compound & space group & case & functional & remark & result \\
\hline
α-cristobalite SiO$_{2}$(101) with 4.9 Q³ silanols/nm² & - & O atom (in CF2O; bonded to C, and to Si of the surface) of reacted COF2 (turned into CHF2O2 (with OH from the slab, on Si)), coverage 0.61 per nm² & PBEsol ΔSCF on r²SCAN+rVV10 geometries & not checked against measurements; other products may be lower & O 1s core-electron binding energy shift (ΔCEBE) relative to O bound to C in an isolated COF$_{2}$ molecule -1.71 eV \\
clean silicon (100) surface with buckled dimers in a p(2×2) arrangement & - & etch step Br2(g) → 2 Br (each on 1 Si) (Br2 breaking its Br-Br bond), 1.18 nm² cell & rev-vdW-DF2//r²SCAN+rVV10 & not checked against measurements & ΔE (separated reactants → product) -4.55 eV \\
pristine ruthenium (0001) substrate & - & C atom (in C5H7O2; bonded to O and 2 C, and to Ru of the surface) of the adsorbed product of the step Cu(acac)2 → Cu(acac)* + acac*, coverage 0.99 per nm² & PBEsol ΔSCF on r²SCAN+rVV10 geometries & its lab check passed, but had no case like this; the product may have lower forms & C 1s binding energy (referenced to the Fermi level, calibrated to one measured line) 286.04 eV \\
ScNi$_{4}$Sn & F$\bar{4}$3m & - & r²SCAN + Boltzmann transport with electron-phonon scattering & this method missed its lab check & ρ$_{ph}$(295 K) 50.3 μΩ cm; electron mean free path at 295 K, ρλ/ρ$_{ph}$ 2.96 nm \\